Calculated properties

According to r²SCAN, substitutional potassium on the strontium site in Sb2SrZn (P4/nmm, no. 129) (1 out of 8) has a ΔE_sub of 1.44 eV.